formula; space group; functional; result
TlBS3; Cc; r2SCAN meta-GGA; electron effective mass m* 0.51 mₑ
Rb3Ba2NpO6; C2/m; r²SCAN+U; on-site magnetic moment m_Np 1.88 μB